First-principles data

Crystal & Symmetry & System & Theory & Remark & Result \\
\hline
LaAg3Zn2 & #191 & fixed LaPt3Zn2 cell & r²SCAN & - & calculated band gap 0.0 eV \\
Zn3S2Te & #160 & - & r²SCAN & - & min. optical phonon freq. at Γ (imag. as negative) 46.73 1/cm; κ_l,avg (300 K) 10.95 W/(m K); 300 K lattice thermal conductivity (LTC) transverse to the c axis 11.92 W/(m K); lattice thermal conductivity parallel to c (300 K) 9.015 W/(m K); directionally averaged lattice thermal conductivity at 300 K without isotope scattering 11.44 W/(m K) \\
SnSb3 & Pmm2 & - & WC & - & DOS within ~0.4 eV of E_F 0.453 states/eV per atom \\
Ta8SiGe3 & P422 & - & HSE & - & calculated band gap 0.0 eV \\
NaAgS & P63/mmc & - & r²SCAN & - & CBM effective mass 0.09 m₀ \\
Zr2GaC & R3m & - & PET-OMat-S (machine-learned potential) & - & average volume per atom 17 A^3/atom \\
NaIrTe2 & #164 & - & r²SCANh & - & average volume per atom 25 A^3/atom \\
Sc2Si4O11 & P-1 & - & HSE06+D3(BJ) & without LO-TO splitting & highest-frequency Γ mode without LO–TO splitting 1102 1/cm \\
BaZn2Si2 & P-3m1 & - & SCAN+rVV10 & doubtful: it includes the strain energy of another functional's geometry & heat of formation -0.1 eV per atom \\
Sr5Se4Te & I4/m & - & LDA & doubtful & CBM effective mass 0.40 m₀ \\
Li4Sn2Se3STe2 & #1 & - & GGA-PBEsol & - & aggregate shear-wave velocity V_S 1.565 km/s; Θ_D (elastic) 175.1 K \\
In3AlSbP3 & #25 & - & r²SCAN & - & average volume per atom 26 A^3/atom \\
BeGaAlSe4 & I-4 & -1.6% biaxial strain in the (001) plane & PET-OMAD-S (machine-learned potential) & without LO-TO splitting & highest-frequency Γ mode without LO–TO splitting 492 1/cm \\
La2Pb2SO3Cl2 & #6 & - & LDA & doubtful: it includes the strain energy of another functional's geometry & ΔH_mix relative to LaPbO2Cl (P21/m) and LaPbS2Cl (P21/m) 80.85 meV atom⁻¹ \\
BaSiS3 & C2/m & - & HSE & - & calculated E_g (direct) 4.144 eV; harmonic mean of the directional hole effective masses 1.445 m₀ \\
Lu2SnSe & #166 & - & GGA-PBEsol & - & DOS within ~0.2 eV of E_F 0.423 states/eV per atom; ⟨v_F⟩ 4.292 10⁵ m/s; Hill shear modulus 24.59 GPa; isotropic Young's modulus in the Voigt–Reuss–Hill (VRH) scheme 65.69 GPa; single-crystal elastic constant C11 82.96 GPa; single-crystal elastic constant C12 50.75 GPa \\